First-principles data

When Pm-3m SrTiO3(100), distorted by relaxation, on Pnma SrRuO3(010) is calculated with r2SCAN+rVV10 (remark: this method missed its lab check), the electronic permittivity of the film's bulk crystal along the normal is 5.65.